When the Al vacancy on Zr-terminated P6/mmm Zr4Al3(10-10) (most stable bulk-truncated termination) is calculated with DFT-PBEsol (remark: not checked against measurements; its lowest form is Zr vacancy plus Zr on Al's site), the effective formation energy (against the bulk, stoichiometric crystal at 300 °C) is 0.83 eV. When the Si adatom on the Rh/Si-terminated B20-RhSi(100) surface (most stable bulk-truncated termination) is calculated with DFT-r2SCAN (remark: not checked against measurements), the effective formation energy (against the bulk, stoichiometric crystal at 300 °C) is 1.19 eV.